| crystal | case | theory | remark | ¹¹⁵In NMR quadrupolar coupling parameter C_Q [MHz] | quadrupole asymmetry parameter η |
|---|---|---|---|---|---|
| amorphous InGaZnO4 (cooled at 3 K/ps) | In atom (bonded to 5 O at 2.07 to 2.21 Å), defect-free, quenched sample 5 | r²SCAN | such values missed their lab check, which had only other elements; a learned potential made the glass | 276 | 0.73 |